DFT results

When brownmillerite Sr2In2O5 (Ima2) is calculated with DFT (r2SCAN), the shear modulus μ is 46 GPa and the Young's modulus is 121 GPa.
When Al2S3 (R-3c) is calculated with r2SCAN+rVV10, the shear modulus μ is 60 GPa and the Young's modulus is 153 GPa.
When La4Rh3Au (Pmm2) is calculated with DFT (r2SCAN), the shear modulus μ is 16 GPa and the Young's modulus is 45 GPa.
When FeCo14Ge (P4/mmm) is calculated with DFT (r2SCAN), the shear modulus μ is 77 GPa and the Young's modulus is 205 GPa.
When Fe2Co13 (P-1) is calculated with DFT (r2SCAN), the shear modulus μ is 81 GPa and the Young's modulus is 216 GPa.
We ran r2SCAN+rVV10 on In15WSe16S8 (Cm) and found that its shear modulus μ is 7 GPa and its Young's modulus is 20 GPa.
We ran DFT (PBEsol) on Fe4Co5 (I4/mmm) and found that its shear modulus μ is 103 GPa and its Young's modulus is 268 GPa.
We ran DFT (r2SCAN) on Ho2PSe (Pmmn) and found that its shear modulus μ is 59 GPa and its Young's modulus is 146 GPa.
We ran r2SCAN+U on Ba8Ca8Mo7SeF56 (P1) and found that its shear modulus μ is 18 GPa and its Young's modulus is 49 GPa.
When BiSb3Se6 (P21/m) is calculated with r2SCAN+rVV10, the shear modulus μ is 10 GPa and the Young's modulus is 26 GPa.
We ran r2SCAN+U on Ni2VO2(BO3) (P21212) and found that its shear modulus μ is 80 GPa and its Young's modulus is 210 GPa.
We ran r2SCAN+rVV10 on Ni5SbTe2 (I4/mmm) and found that its shear modulus μ is 32 GPa and its Young's modulus is 79 GPa.
When CaMgO2 (Pmmn) is calculated with r2SCAN+rVV10, the shear modulus μ is 95 GPa and the Young's modulus is 232 GPa.
We ran DFT (r2SCAN) on In12RuV3O28 (Cm) and found that its shear modulus μ is 67 GPa and its Young's modulus is 177 GPa.
When PdAlO2 (R-3m) is calculated with DFT (r2SCAN), the shear modulus μ is 103 GPa and the Young's modulus is 265 GPa.
We ran r2SCAN+rVV10 on LiInTeS (I212121) and found that its shear modulus μ is 15 GPa and its Young's modulus is 40 GPa.
We ran r2SCAN+D4 on joséite-A (Bi4TeS2) and found that its shear modulus μ is 19 GPa and its Young's modulus is 49 GPa.
When Fe2NiP (I-4) is calculated with DFT (r2SCAN), the shear modulus μ is 73 GPa and the Young's modulus is 192 GPa.
When Pd3Au4 (Immm) is calculated with r2SCAN+rVV10, the shear modulus μ is 44 GPa and the Young's modulus is 121 GPa.
We ran DFT (r2SCAN) on Ti4SnO10 (P-1) and found that its shear modulus μ is 103 GPa and its Young's modulus is 264 GPa.
We ran DFT (r2SCAN) on LaNiP (P63/mmc) and found that its shear modulus μ is 47 GPa and its Young's modulus is 125 GPa.
When ErCuW2O8 (P2/c) is calculated with DFT (r2SCAN), the shear modulus μ is 39 GPa and the Young's modulus is 104 GPa.
We ran r2SCAN+rVV10 on zinc orthoarsenate (P21/c) and found that its shear modulus μ is 28 GPa and its Young's modulus is 74 GPa.
We ran DFT (r2SCAN) on Ca3Bi2O (Cmcm) and found that its shear modulus μ is 25 GPa and its Young's modulus is 62 GPa.
We ran DFT (r2SCAN) on CaNiPd3O8 (R-3m) and found that its shear modulus μ is 46 GPa and its Young's modulus is 117 GPa.
When RuAsTe (P21/c) is calculated with DFT (r2SCAN), the shear modulus μ is 93 GPa and the Young's modulus is 225 GPa.
We ran DFT (r2SCAN) on Mn3Fe (Immm) and found that its shear modulus μ is 77 GPa and its Young's modulus is 179 GPa.
We ran r2SCAN+D4 on Sb3TeSe2 (P-3m1) and found that its shear modulus μ is 19 GPa and its Young's modulus is 48 GPa.
We ran DFT (r2SCAN) on insoluble anhydrite (calcium sulphate) and found that its shear modulus μ is 34 GPa and its Young's modulus is 87 GPa. Experimentally, it has a shear modulus of 34 GPa (anhydrite) and a Young's modulus of 79 GPa (anhydrite).
We ran DFT (r2SCAN) on Pr7Ni8AlBi8 (F-43m) and found that its shear modulus μ is 38 GPa and its Young's modulus is 98 GPa.
When HfAl4C4 (P-3m1) is calculated with DFT (r2SCAN), the shear modulus μ is 134 GPa and the Young's modulus is 324 GPa.
When LaRh2Sn4 (Pnma) is calculated with DFT (r2SCAN), the shear modulus μ is 47 GPa and the Young's modulus is 122 GPa.